DFT results

We ran HSE06 on the trigonal PbMn2Cl6(11-20) surface (space group P-31m) (12.9 Å thin film) and found that its E_vac − E_CBM is 3.12 eV.
When neutral v_{C} in monoclinic Sn2Si5C (space group Pm) (supercell size: 32 atoms, reference: pure elements) is calculated with PBEsol, the defect formation enthalpy ΔH_f is -4.29 eV.
When neutral v_{O} (site 4 of 4) in orthorhombic NbWTi2O8 (space group Cmm2) (supercell size: 24 atoms, reference: pure elements) is calculated with r²SCAN, the defect formation enthalpy ΔH_f is 5.63 eV.
When As_{S} (site 1 of 2) in monoclinic Cu2CdGeS3Te (space group Cm) (1 in every 12 substituted) is calculated with HSE06, the calculated widest gap in the density of states around E_F is 0.707 eV and the calculated occupied-unoccupied gap is 0.000 eV.
When monoclinic V3Mo8 (space group C2/m) is calculated with SevenNet-l3i5 (machine-learned potential), the volume is 15.2 Å^3/atom.
When inverse perovskite Ba3GeO (space group Pnma) is calculated with r²SCAN, the volume is 31.1 Å^3/atom.
When monoclinic RbCaVI2Cl4 (space group C2) is calculated with PET-OMat-S (machine-learned potential), the bulk modulus B is 11 GPa.
When the orthorhombic MgHg4SeTe4(100) surface (space group Imm2) (4.6 Å thin film) is calculated with HSE06, the calculated direct band gap is 2.037 eV.